Calculations on tetragonal Au3NiHf2 [No. 99] with r2SCAN yield a 11 component of the elastic stiffness tensor in Voigt notation of 214 GPa, a 12 component of the elastic stiffness tensor in Voigt notation of 163 GPa, a 13 component of the elastic stiffness tensor in Voigt notation of 127 GPa, a 33 component of the elastic stiffness tensor in Voigt notation of 315 GPa, a 44 component of the elastic stiffness tensor in Voigt notation of 65.5 GPa and a 66 component of the elastic stiffness tensor in Voigt notation of 117 GPa.
With r2SCAN, we obtain for orthorhombic SnZnNb6 [No. 65] a 11 component of the elastic stiffness tensor in Voigt notation of 225 GPa, a 12 component of the elastic stiffness tensor in Voigt notation of 144 GPa, a 13 component of the elastic stiffness tensor in Voigt notation of 140 GPa, a 22 component of the elastic stiffness tensor in Voigt notation of 230 GPa, a 23 component of the elastic stiffness tensor in Voigt notation of 130 GPa and a 33 component of the elastic stiffness tensor in Voigt notation of 231 GPa.
With r2SCAN, we obtain for hexagonal Al3Ni2Nd [No. 191] a 11 component of the elastic stiffness tensor in Voigt notation of 198 GPa, a 12 component of the elastic stiffness tensor in Voigt notation of 67.9 GPa, a 13 component of the elastic stiffness tensor in Voigt notation of 73.8 GPa, a 33 component of the elastic stiffness tensor in Voigt notation of 232 GPa and a 44 component of the elastic stiffness tensor in Voigt notation of 80.6 GPa.
Calculations on Ca3Ga5 [Cmcm] with r2SCAN yield a 44 component of the elastic stiffness tensor in Voigt notation of 38.4 GPa, a 55 component of the elastic stiffness tensor in Voigt notation of 49.0 GPa and a 66 component of the elastic stiffness tensor in Voigt notation of 40.5 GPa.
With r²SCAN+U, we obtain for triclinic Nb2NiO6 [No. 1] a 24 component of the elastic stiffness tensor in Voigt notation of -38.7 GPa, a 25 component of the elastic stiffness tensor in Voigt notation of -6.1 GPa, a 26 component of the elastic stiffness tensor in Voigt notation of -11.9 GPa, a 34 component of the elastic stiffness tensor in Voigt notation of -24.5 GPa, a 35 component of the elastic stiffness tensor in Voigt notation of -32.9 GPa and a 36 component of the elastic stiffness tensor in Voigt notation of 8.4 GPa.
With r2SCAN, we obtain for monoclinic Pd2Ni2TiHf2As4 [No. 6] a 46 component of the elastic stiffness tensor in Voigt notation of 4.4 GPa.
With r2SCAN, we obtain for NaH3Se2O6 [P21/c] a 44 component of the elastic stiffness tensor in Voigt notation of 18.7 GPa, a 55 component of the elastic stiffness tensor in Voigt notation of 21.7 GPa, a 66 component of the elastic stiffness tensor in Voigt notation of 12.7 GPa, a 15 component of the elastic stiffness tensor in Voigt notation of 0.7 GPa, a 25 component of the elastic stiffness tensor in Voigt notation of -3.2 GPa and a 35 component of the elastic stiffness tensor in Voigt notation of -6.8 GPa.
Calculations on triclinic C8H10Cl2O2Ru [No. 2] with r²SCAN+rVV10 yield a 11 component of the elastic stiffness tensor in Voigt notation of 23.9 GPa, a 12 component of the elastic stiffness tensor in Voigt notation of 7.1 GPa, a 13 component of the elastic stiffness tensor in Voigt notation of 11.1 GPa, a 22 component of the elastic stiffness tensor in Voigt notation of 36.0 GPa, a 23 component of the elastic stiffness tensor in Voigt notation of 13.0 GPa and a 33 component of the elastic stiffness tensor in Voigt notation of 31.0 GPa.
Calculations on orthorhombic Ag2RhMg8 [No. 71] with r2SCAN yield a 11 component of the elastic stiffness tensor in Voigt notation of 102 GPa, a 12 component of the elastic stiffness tensor in Voigt notation of 38.1 GPa, a 13 component of the elastic stiffness tensor in Voigt notation of 46.2 GPa, a 22 component of the elastic stiffness tensor in Voigt notation of 82.8 GPa, a 23 component of the elastic stiffness tensor in Voigt notation of 50.5 GPa and a 33 component of the elastic stiffness tensor in Voigt notation of 73.5 GPa.
Calculations on trigonal Ta2Ni4O9 [No. 165] with r²SCAN+U yield a 11 component of the elastic stiffness tensor in Voigt notation of 302 GPa, a 12 component of the elastic stiffness tensor in Voigt notation of 145 GPa, a 13 component of the elastic stiffness tensor in Voigt notation of 132 GPa, a 33 component of the elastic stiffness tensor in Voigt notation of 305 GPa, a 44 component of the elastic stiffness tensor in Voigt notation of 70.9 GPa and a 14 component of the elastic stiffness tensor in Voigt notation of 5.1 GPa.
Calculations on rhombohedral CaNbB2O6 [No. 148] with r2SCAN yield a 15 component of the elastic stiffness tensor in Voigt notation of -9.0 GPa.
Calculations on monoclinic CH2ClF [No. 4] with r²SCAN+rVV10 yield a 11 component of the elastic stiffness tensor in Voigt notation of 21.1 GPa, a 12 component of the elastic stiffness tensor in Voigt notation of 3.8 GPa, a 13 component of the elastic stiffness tensor in Voigt notation of 8.9 GPa, a 22 component of the elastic stiffness tensor in Voigt notation of 14.9 GPa, a 23 component of the elastic stiffness tensor in Voigt notation of 6.6 GPa and a 33 component of the elastic stiffness tensor in Voigt notation of 14.0 GPa.
With r2SCAN, we obtain for monoclinic Mo2W2V [No. 12] a 11 component of the elastic stiffness tensor in Voigt notation of 423 GPa, a 12 component of the elastic stiffness tensor in Voigt notation of 194 GPa, a 13 component of the elastic stiffness tensor in Voigt notation of 209 GPa, a 22 component of the elastic stiffness tensor in Voigt notation of 436 GPa, a 23 component of the elastic stiffness tensor in Voigt notation of 199 GPa and a 33 component of the elastic stiffness tensor in Voigt notation of 432 GPa.
Calculations on Lu2MgS4 [Fd-3m] with r2SCAN yield a 11 component of the elastic stiffness tensor in Voigt notation of 97.1 GPa, a 12 component of the elastic stiffness tensor in Voigt notation of 57.2 GPa and a 44 component of the elastic stiffness tensor in Voigt notation of 36.9 GPa.
With r2SCAN, we obtain for CaMgAu2Zn2 [P-3m1] a 11 component of the elastic stiffness tensor in Voigt notation of 146 GPa, a 12 component of the elastic stiffness tensor in Voigt notation of 74.7 GPa, a 13 component of the elastic stiffness tensor in Voigt notation of 42.0 GPa, a 33 component of the elastic stiffness tensor in Voigt notation of 70.5 GPa, a 44 component of the elastic stiffness tensor in Voigt notation of 24.1 GPa and a 14 component of the elastic stiffness tensor in Voigt notation of 0.8 GPa.
With r²SCAN+rVV10, we obtain for monoclinic C9H18S2Te [No. 4] a 11 component of the elastic stiffness tensor in Voigt notation of 18.7 GPa, a 12 component of the elastic stiffness tensor in Voigt notation of 10.2 GPa, a 13 component of the elastic stiffness tensor in Voigt notation of 10.4 GPa, a 22 component of the elastic stiffness tensor in Voigt notation of 13.5 GPa, a 23 component of the elastic stiffness tensor in Voigt notation of 9.5 GPa and a 33 component of the elastic stiffness tensor in Voigt notation of 22.5 GPa.
With r2SCAN, we obtain for monoclinic PtPdSi2 [No. 11] a 11 component of the elastic stiffness tensor in Voigt notation of 276 GPa, a 12 component of the elastic stiffness tensor in Voigt notation of 127 GPa, a 13 component of the elastic stiffness tensor in Voigt notation of 115 GPa, a 22 component of the elastic stiffness tensor in Voigt notation of 232 GPa, a 23 component of the elastic stiffness tensor in Voigt notation of 152 GPa and a 33 component of the elastic stiffness tensor in Voigt notation of 278 GPa.
With r2SCAN, we obtain for monoclinic CoY6S5 [No. 12] a 46 component of the elastic stiffness tensor in Voigt notation of 14.3 GPa.
Calculations on glaserite-type Tl2MoO4 [P-3m1] with r2SCAN (remark: elastically unstable) yield a 11 component of the elastic stiffness tensor in Voigt notation of 29.5 GPa, a 12 component of the elastic stiffness tensor in Voigt notation of 30.4 GPa, a 13 component of the elastic stiffness tensor in Voigt notation of 20.9 GPa, a 33 component of the elastic stiffness tensor in Voigt notation of 45.4 GPa, a 44 component of the elastic stiffness tensor in Voigt notation of 3.1 GPa and a 14 component of the elastic stiffness tensor in Voigt notation of 9.1 GPa.
Calculations on monoclinic Au2PdSb4 [No. 12] with r2SCAN yield a 44 component of the elastic stiffness tensor in Voigt notation of 24.1 GPa, a 55 component of the elastic stiffness tensor in Voigt notation of 24.4 GPa, a 66 component of the elastic stiffness tensor in Voigt notation of 31.3 GPa, a 15 component of the elastic stiffness tensor in Voigt notation of 6.4 GPa, a 25 component of the elastic stiffness tensor in Voigt notation of 1.1 GPa and a 35 component of the elastic stiffness tensor in Voigt notation of -7.1 GPa.
With r2SCAN, we obtain for LaW2B6 [Immm] a 11 component of the elastic stiffness tensor in Voigt notation of 438 GPa, a 12 component of the elastic stiffness tensor in Voigt notation of 174 GPa, a 13 component of the elastic stiffness tensor in Voigt notation of 87.7 GPa, a 22 component of the elastic stiffness tensor in Voigt notation of 414 GPa, a 23 component of the elastic stiffness tensor in Voigt notation of 179 GPa and a 33 component of the elastic stiffness tensor in Voigt notation of 519 GPa.
With r2SCAN, we obtain for Sr4HfN4 [P-1] a 45 component of the elastic stiffness tensor in Voigt notation of 2.3 GPa, a 46 component of the elastic stiffness tensor in Voigt notation of -1.6 GPa and a 56 component of the elastic stiffness tensor in Voigt notation of -0.9 GPa.
Calculations on SrRh2GaGe [P4/nmm] with r2SCAN yield a 11 component of the elastic stiffness tensor in Voigt notation of 172 GPa, a 12 component of the elastic stiffness tensor in Voigt notation of 77.6 GPa, a 13 component of the elastic stiffness tensor in Voigt notation of 95.0 GPa, a 33 component of the elastic stiffness tensor in Voigt notation of 158 GPa, a 44 component of the elastic stiffness tensor in Voigt notation of 47.6 GPa and a 66 component of the elastic stiffness tensor in Voigt notation of 51.0 GPa.
Calculations on Péligot's salt (CrKO3Cl) with r2SCAN yield a 46 component of the elastic stiffness tensor in Voigt notation of 3.1 GPa.
With r2SCAN, we obtain for orthorhombic In6Au2Pt [No. 71] a 11 component of the elastic stiffness tensor in Voigt notation of 124 GPa, a 12 component of the elastic stiffness tensor in Voigt notation of 68.7 GPa, a 13 component of the elastic stiffness tensor in Voigt notation of 61.8 GPa, a 22 component of the elastic stiffness tensor in Voigt notation of 116 GPa, a 23 component of the elastic stiffness tensor in Voigt notation of 69.2 GPa and a 33 component of the elastic stiffness tensor in Voigt notation of 123 GPa.
With r2SCAN, we obtain for tetragonal Pt4IrNi4 [No. 139] a 11 component of the elastic stiffness tensor in Voigt notation of 366 GPa, a 12 component of the elastic stiffness tensor in Voigt notation of 185 GPa, a 13 component of the elastic stiffness tensor in Voigt notation of 196 GPa, a 33 component of the elastic stiffness tensor in Voigt notation of 317 GPa, a 44 component of the elastic stiffness tensor in Voigt notation of 133 GPa and a 66 component of the elastic stiffness tensor in Voigt notation of 74.5 GPa.
With r²SCAN+rVV10, we obtain for triclinic C4H5N3I2 [No. 2] a 44 component of the elastic stiffness tensor in Voigt notation of 1.9 GPa, a 55 component of the elastic stiffness tensor in Voigt notation of 2.4 GPa, a 66 component of the elastic stiffness tensor in Voigt notation of 9.9 GPa, a 14 component of the elastic stiffness tensor in Voigt notation of 0.4 GPa, a 15 component of the elastic stiffness tensor in Voigt notation of 0.7 GPa and a 16 component of the elastic stiffness tensor in Voigt notation of -4.7 GPa.
Calculations on 3R-NbS2 [No. 160] with r²SCAN+rVV10 yield a 11 component of the elastic stiffness tensor in Voigt notation of 192 GPa, a 12 component of the elastic stiffness tensor in Voigt notation of 62.4 GPa, a 13 component of the elastic stiffness tensor in Voigt notation of 7.9 GPa, a 33 component of the elastic stiffness tensor in Voigt notation of 47.3 GPa, a 44 component of the elastic stiffness tensor in Voigt notation of 11.6 GPa and a 14 component of the elastic stiffness tensor in Voigt notation of 2.7 GPa.
Calculations on monoclinic Al13Ru4 [No. 12] with r2SCAN yield a 11 component of the elastic stiffness tensor in Voigt notation of 272 GPa, a 12 component of the elastic stiffness tensor in Voigt notation of 98.1 GPa, a 13 component of the elastic stiffness tensor in Voigt notation of 79.3 GPa, a 22 component of the elastic stiffness tensor in Voigt notation of 252 GPa, a 23 component of the elastic stiffness tensor in Voigt notation of 56.6 GPa and a 33 component of the elastic stiffness tensor in Voigt notation of 285 GPa.
Calculations on monoclinic ZrInAgTe3 [No. 11] with r²SCAN+rVV10 yield a 44 component of the elastic stiffness tensor in Voigt notation of 21.0 GPa, a 55 component of the elastic stiffness tensor in Voigt notation of 15.7 GPa, a 66 component of the elastic stiffness tensor in Voigt notation of 31.1 GPa, a 15 component of the elastic stiffness tensor in Voigt notation of -1.6 GPa, a 25 component of the elastic stiffness tensor in Voigt notation of 2.3 GPa and a 35 component of the elastic stiffness tensor in Voigt notation of 8.3 GPa.
With r2SCAN, we obtain for BaCa2Ga2Ge2 [Immm] a 11 component of the elastic stiffness tensor in Voigt notation of 114 GPa, a 12 component of the elastic stiffness tensor in Voigt notation of 16.5 GPa, a 13 component of the elastic stiffness tensor in Voigt notation of 22.4 GPa, a 22 component of the elastic stiffness tensor in Voigt notation of 87.4 GPa, a 23 component of the elastic stiffness tensor in Voigt notation of 28.3 GPa and a 33 component of the elastic stiffness tensor in Voigt notation of 106 GPa.
With r2SCAN, we obtain for SrPt3Si2 [P6/mmm] a 11 component of the elastic stiffness tensor in Voigt notation of 164 GPa, a 12 component of the elastic stiffness tensor in Voigt notation of 122 GPa, a 13 component of the elastic stiffness tensor in Voigt notation of 139 GPa, a 33 component of the elastic stiffness tensor in Voigt notation of 307 GPa and a 44 component of the elastic stiffness tensor in Voigt notation of 66.0 GPa.